crystal  space group  case  theory  result
Mg₆SSeTe₄  No. 156  +3.38% shear deformation between [0001] and [112̄0]  r2SCAN meta-GGA  mh* (harmonic average over directions) 0.611 m_0; strain-induced change in total energy 1.361 meV per atom; shear stress τ 0.424 GPa
TlAgCdS₂  No. 13  fixed KAgCdS₂ cell  r2SCAN meta-GGA  mh* (harmonic average over directions) 0.948 m_0